| formula | space group | case | method | mean atomic volume [Å³/atom] |
|---|---|---|---|---|
| HfZr3Se8 | P-43m, no. 215 | - | AM05 | 23.2 |
| LiInOTe | Pmm2, no. 25 | -2.25% equibiaxial strain in (001) | PBE | 21.9 |
| CdSnHg2Se4 | Pmmm, no. 47 | -4.5% equibiaxial strain in (001) | MACE-MPA-0 (machine-learned potential) | 24.1 |
| PdNi3Ge2Si2 | Pm | - | PET-OMat-S (machine-learned potential) | 13.6 |
| AgInCl4 | C2/m, no. 12 | - | PBE+D3 | 25.4 |
| In4AlN5 | R3m, no. 160 | - | rev-vdW-DF2 | 15.0 |
| BaCuTiO4 | I4mm | at 8 GPa | MACE-MPA-0 (machine-learned potential) | 12.4 |
| TiCrCo2Sb2 | R3m, no. 160 | - | PBEsol | 16.1 |